Calculated properties

r2SCAN meta-GGA predicts that a-Co–P (79 at.% Co and 21 at.% P) (remark: a learned potential made the glass) has a harmonic phonon specific heat at 500 K of 0.452 kJ/(kg K) and a harmonic phonon specific heat at 600 K of 0.457 kJ/(kg K).
r2SCAN+rVV10 gives melt-quenched amorphous Sn0.67Ge0.18Zn0.09Al0.06Ox (remark: a learned potential made the glass) a harmonic phonon specific heat at 500 K of 0.487 kJ/(kg K) and a harmonic phonon specific heat at 600 K of 0.504 kJ/(kg K).